First-principles data

r2SCAN meta-GGA run on SiGeS4 (space group I-4), 1/1 superlattice finished: hole effective mass (harmonic mean over directions) = 1.214 m₀, GH = 19.01 GPa, Hill-averaged Young's modulus = 46.30 GPa, polycrystalline Poisson's ratio ν (Hill average) = 0.217, aggregate compressional wave velocity VP = 4.390 km s⁻¹, polycrystalline shear wave velocity = 2.638 km s⁻¹
DFT (PBEsol) run on Ca2PN3 (space group Cmc21) finished: hole effective mass (harmonic mean over directions) = 1.650 m₀, median of the energy distribution of optical transitions = 7.479 eV